Calculated properties

Compound; Symmetry; Method; Result
cubic Fr2 I6 Pa1; Fm-3m, no. 225; r2SCAN+rVV10; volume 47.1 Å³/atom
rhombohedral H8 K5 Rb3; R-3m, no. 166; r2SCAN; "energy above hull 5 meV/atom; cohesive energy 1.85 eV/atom; density 1.96 g/cm³"
Pd2Ag5Ga; Pbam; r2SCAN; "nearest neighbours (Pd–Ga) 2.57 Å; nearest neighbours (Ag–Ag) 2.77 Å"
cubic Au1 Mn2 Se4; Fd-3m, no. 227; r2SCAN; "sizes of spin moments (with spin-orbit coupling, Mn) 3.78 μB; sizes of spin moments (with spin-orbit coupling, Se) 0.16 μB; net spin moment (with spin-orbit coupling) 7.04 μB per formula unit"
tetragonal Au3 Cu4 Rh1; I4/mmm, no. 139; r2SCAN; "shear modulus 46.0 GPa; Young's modulus 127 GPa; Poisson ratio 0.38; density 14 g/cm³; hydrostatic bulk modulus 170 GPa; universal anisotropy index 3.7"
monoclinic As1 C3 Sc6; P2_1/m, no. 11; r2SCAN; "electrons per atom (filled shells, Sc 3d) 1.8; electrons per atom (filled shells, C 2p) 3.5; band centre from the Fermi level (filled shells, C 2p) -2.54 eV; electrons per atom (filled shells, As 4s) 1.6; band centre from the Fermi level (filled shells, As 4s) -11.50 eV; electrons per atom (filled shells, As 4p) 4.1"
rhombohedral Hg1 K2 P2 Rb2; R-3m, no. 166; r2SCAN+rVV10; "mean Bader charge (Rb) 0.73 e; mean Bader charge (K) 0.76 e; mean Bader charge (Hg) -0.36 e; mean Bader charge (P) -1.31 e"
rhombohedral I6 Li1 Na2 Np1; R3, no. 146; r2SCAN+U; magnetisation 0.12 T